Calculated properties

HSE06 on r2SCAN geometries gives an O atom (bonded to 1 In, 1 Ga and 2 Zn; 3.01 Å from the defect) at an O vacancy (charge 0; the missing O was bonded to 1 In and 2 Ga; nearest metals Ga at 1.6 Å, Ga at 1.8 Å, In at 2.3 Å, Zn at 2.9 Å and Zn at 3.0 Å) in amorphous InGaZnO4 (remark: such values missed their lab check; a learned potential made the glass) a ¹⁷O NMR quadrupolar coupling parameter C_Q of -1.41 MHz.